{"compound": "AgRh(SO4)2", "space_group": "C2/m", "method": "r2SCAN meta-GGA", "energy above hull [meV/atom]": 0.0, "cohesive energy [eV/atom]": 4.23, "density [g/cm³]": 4.48}